First-principles data

formula & symmetry & case & theory & result \\
\hline
Br$_2$LuNdO$_2$ & P4/nmm, No. 129 & temperature: 300 & r2SCAN+rVV10 & lattice thermal conductivity along the most conductive direction at 300 K (BTE, r2SCAN) 5.41 W/(m·K); Tr(κ$_L$)/3 of the isotopically pure material at 300 K (BTE, r2SCAN functional) 3.81 W/(m·K); four-phonon contribution to the total scattering rate of heat-carrying phonons at 300 K (BTE, r2SCAN) 14 %; phonon mean free path at 50% cumulative lattice thermal conductivity at 300 K (BTE, r2SCAN) 6.9 nm \\
Ba3Pb2Br10 & Pnma & - & r2SCAN+rVV10 & net magnetic moment μ 0.00 μB per atom \\
CaS$_4$Sc$_2$ & P2$_1$/m, No. 11 & - & r2SCAN & net magnetic moment μ 0.00 μB per atom \\
TaNiPt2 & I4/mmm & - & r2SCAN+rVV10 & formation energy from the elements -0.69 eV per atom \\
Br$_2$PdPtSe & Imm2, No. 44 & - & r2SCAN+rVV10 & crystal density 7.38 g/cm3; decomposition energy ΔE$_d$ (compound minus competing phases) 34 meV/atom; cohesive energy (E$_{coh}$) 3.61 eV per atom \\
CsYTe2 & P3m1 & - & HSE06 & calculated energy band gap 1.97 eV \\
CBTSe & I222, No. 23 & - & r2SCAN & formation energy from the elements -0.84 eV per atom \\
FrHBr2 & C2/m & - & r2SCAN & formation energy from the elements -1.14 eV per atom \\